When tetragonal Sr3TiSnO7 (I4mm) is calculated with rigid-ion Morse (force field), the softest optical mode frequency at q = 0 (negative if unstable) is 78.73 cm-1. We ran PET-OMat-S (machine-learned potential) on BaPd3Ge (Imma) and found that its softest optical mode frequency at q = 0 (negative if unstable) is 54.67 cm-1. When tetragonal TaMoCo5Rh (P4/mmm) is calculated with MACE-MPA-0 (machine-learned potential), the softest optical mode frequency at q = 0 (negative if unstable) is 121.6 cm-1. When MoNi9Bi2 (P4/mmm) is calculated with MACE-MPA-0 (machine-learned potential), the softest optical mode frequency at q = 0 (negative if unstable) is 55.69 cm-1. We ran optB88-vdW on cubic Pb2AlNbO6 (Fm-3m) and found that its softest optical mode frequency at q = 0 (negative if unstable) is 41.16 cm-1. We ran PET-OMat-S+D3(BJ) (machine-learned potential) on trigonal ordered Cd0.625Hg0.375S (P3m1) and found that its softest optical mode frequency at q = 0 (negative if unstable) is 15.88 cm-1. When V4AlSn (I422) is calculated with PBEsol, the softest optical mode frequency at q = 0 (negative if unstable) is 69.83 cm-1. We ran PET-OMat-S (machine-learned potential) on rhombohedral ordered Cd0.375Hg0.125Zn0.5Te (R3m) and found that its softest optical mode frequency at q = 0 (negative if unstable) is 15.40 cm-1. We ran PET-OMAD-S (machine-learned potential) on monoclinic Hf6C3N (C2) and found that its softest optical mode frequency at q = 0 (negative if unstable) is 99.62 cm-1. When C5H7N11O6 (P-1) (at 0.5 GPa) is calculated with rVV10, the softest optical mode frequency at q = 0 (negative if unstable) is 36.78 cm-1. When orthorhombic Pt5Cu3 (Cmmm) is calculated with HSE06, the softest optical mode frequency at q = 0 (negative if unstable) is 65.58 cm-1. When trigonal ordered Cd0.75Zn0.25S0.75Te0.25 (P3m1) is calculated with PBEsol, the softest optical mode frequency at q = 0 (negative if unstable) is 24.18 cm-1. We ran Stillinger-Weber (force field) on orthorhombic ordered HgSe0.6Te0.4 (Imm2) and found that its softest optical mode frequency at q = 0 (negative if unstable) is 34.25 cm-1. We ran HISS on RhPdBi (P4/nmm) and found that its softest optical mode frequency at q = 0 (negative if unstable) is 54.61 cm-1. When monoclinic ordered TiGe0.4Si0.6 (P2/m) is calculated with MACE-MPA-0 (machine-learned potential), the softest optical mode frequency at q = 0 (negative if unstable) is -88.05 cm-1. We ran r²SCAN+rVV10 on rhombohedral SnPAs2 (R3m) and found that its softest optical mode frequency at q = 0 (negative if unstable) is 39.25 cm-1. When C12H12S4 (P21/c) (at 2 GPa) is calculated with r²SCAN+D3(BJ), the softest optical mode frequency at q = 0 (negative if unstable) is 27.08 cm-1. When cubic RuCuPtAl (F-43m) is calculated with SOGGA, the softest optical mode frequency at q = 0 (negative if unstable) is 128.0 cm-1. We ran N12 on rhombohedral KInCl3 (R-3) and found that its softest optical mode frequency at q = 0 (negative if unstable) is 45.30 cm-1, its average electronic part of the relative permittivity is 3.076 and its zero-frequency electronic refractive index (directional average) is 1.754. We ran MACE-MPA-0 (machine-learned potential) on orthorhombic BaIr2Tl5 (Immm) and found that its softest optical mode frequency at q = 0 (negative if unstable) is -28.98 cm-1. We ran MACE-MPA-0 (machine-learned potential) on orthorhombic Ta2W6NbCr (Amm2) and found that its softest optical mode frequency at q = 0 (negative if unstable) is 70.21 cm-1. When cubic VRhTe (F-43m) is calculated with SevenNet-l3i5 (machine-learned potential), the softest optical mode frequency at q = 0 (negative if unstable) is 142.4 cm-1. We ran SevenNet-l3i5 (machine-learned potential) on rhombohedral Mo3Si4C7 (R3m) and found that its softest optical mode frequency at q = 0 (negative if unstable) is 10.92 cm-1. When HI3 (P21/m) is calculated with r²SCAN+D3(BJ), the softest optical mode frequency at q = 0 (negative if unstable) is -252.4 cm-1, the photon energy at which the absorption coefficient reaches 10 μm⁻¹ is 2.124 eV, the reflectivity at 589 nm is 22.68 %, the refractive index at 589 nm is 2.741, the extinction coefficient at 589 nm is 0.430 and the refractive index at 193 nm is 2.155. When tetragonal Nb4TiC4 (I4/m) is calculated with MACE-MPA-0 (machine-learned potential), the softest optical mode frequency at q = 0 (negative if unstable) is 164.6 cm-1. When Ta2Co3NiSi4 (C222) is calculated with SevenNet-l3i5 (machine-learned potential), the softest optical mode frequency at q = 0 (negative if unstable) is -56.57 cm-1. We ran PBEsol on 21H-SiC (biaxial ε∥ = +3%, (0001) plane) and found that its softest optical mode frequency at q = 0 (negative if unstable) is 44.02 cm-1, its average electronic part of the relative permittivity is 7.336, its zero-frequency electronic refractive index (directional average) is 2.709 and its Δn (ne − no) is -0.013. When unstrained SiC (3C, F-43m) is measured, the electronic permittivity is 6.38 (298 K). When unstrained SiC (phase not stated) is measured, the refractive index is 2.654. When unstrained SiC (α (4H or 6H)) is measured, the size of the birefringence is 0.043 (single crystal, at 589 nm). We ran PBEsol on cubic AgBC4P4 (P-43m) and found that its softest optical mode frequency at q = 0 (negative if unstable) is -54.45 cm-1, its average electronic part of the relative permittivity is 3.885, its photon energy at which the absorption coefficient reaches 10 μm⁻¹ is 3.010 eV, its reflectivity at 589 nm is 18.10 %, its refractive index at 589 nm is 2.481 and its extinction coefficient at 589 nm is 0.000. When trigonal ordered Hg0.25Zn0.75S0.75Se0.25 (P3m1) is calculated with Stillinger-Weber (force field), the softest optical mode frequency at q = 0 (negative if unstable) is 47.33 cm-1. When MnFe2Al (P4/mmm) is calculated with PBEsol, the softest optical mode frequency at q = 0 (negative if unstable) is 232.1 cm-1. When orthorhombic BiSbO4 (Cmc21) is calculated with MACE-MPA-0+D3(BJ) (machine-learned potential), the softest optical mode frequency at q = 0 (negative if unstable) is 62.04 cm-1. We ran MACE-MPA-0 (machine-learned potential) on C8H28F10N4O2Ti2 (P21/c) (at 2.5 GPa) (remark: not the ground state) and found that its softest optical mode frequency at q = 0 (negative if unstable) is 17.79 cm-1.